According to r2SCAN+rVV10, the reaction CH3* + H* → CH2* + H2(g) (elimination from an adsorbed fragment; the group's H leaves with the other site's H) at two neighbouring top atoms (In-CH3 and In-H) on otherwise H-terminated InN(0001) (0.75 ML H coverage, 1.30 nm² surface cell) has a zero-point correction to the activation barrier of -0.09 eV and a zero-point correction to the reaction energy (to the separated products) of -0.19 eV. At the r2SCAN+rVV10 level, the reaction H2S(g) → SH* + H* (dissociative adsorption) at the two atoms of one dimer (bare As and bare As) on clean InAs(001)-β2(2×4) (the dimer is a top one, 2.96 nm² cell) (remark: the saddle may be that of another motion) shows a zero-point correction to the activation barrier (from an intermediate) of 0.00 eV and a zero-point correction to the transition-state energy (relative to the separated reactants) of 0.04 eV. According to r2SCAN+rVV10, the reaction O-Zr(NEtMe)3* + H2O → O-Zr(NEtMe)2(OH)* + HNEtMe (co-reactant's ligand exchange; following O-H* + Zr(NEtMe)4 → O-Zr(NEtMe)3* + HNEtMe; the grafted Zr is bonded to one O and two OH of the surface) on hydroxylated α-Al2O3(0001) surface bearing 15.3 bridging OH per nm² (simulation cell of area 1.37 nm²) (remark: the saddle covers only part of the step) has a zero-point correction to the activation barrier (from the adsorbed state) of -0.01 eV and a zero-point correction to the transition-state energy (relative to the separated reactants) of 0.08 eV. At the r2SCAN+rVV10 level, the etch step (*Ge)2(*GeH)Ge(OH) + HF(g) → (*Ge)2GeF(OH) + *GeH2 (HF breaking the Ge-Ge dimer bond) on (100)-oriented germanium (2×1 surface, 1 OH + 1 H on each dimer, all OH on one side of the dimer row) (Ge site (starting bonds O 1.80, Ge 2.44, Ge 2.45, Ge 2.51 Å) whose 2.51 Å bond is broken, cell area 1.28 nm²) shows a zero-point correction to the activation barrier (from the adsorbed state) of -0.10 eV, a zero-point correction to the transition-state energy (relative to the separated reactants) of 0.00 eV, a zero-point correction to the adsorption energy before reaction of 0.09 eV and a zero-point correction to the reaction energy (from the separated reactants to the product) of 0.01 eV.